{"formula": "Mn at the coincidence interface of Cu(111) with Ta-terminated trigonal Ta2N(0001)", "case": "one solute atom per 0.72 nm², matched at 13:9 surface cells, rotated by 13.9°, Ta2N strained by -1.2% and -1.2%", "xc": "RPBE", "remark": "the same calculation in r2SCAN missed its lab check; an idealized interface, with no sites tried inside the Ta2N; the conductor would break within itself first", "Rice-Wang embrittlement energy per solute atom, signed negative for embrittlers and positive for cohesion enhancers, solute ending up on the Cu fracture surface [eV]": 0.18}